First-principles data

sinoite (disilicon dinitride oxide), nitrogen–oxygen complex (N_O–O_N), charge +1, spin 1/2, about C1 symmetry by r2SCAN on HSE06 geometries -> spin population summed over all N atoms 0.99 electrons, spin population summed over all O atoms 0.01 electrons, spin population summed over all Si atoms 0.00 electrons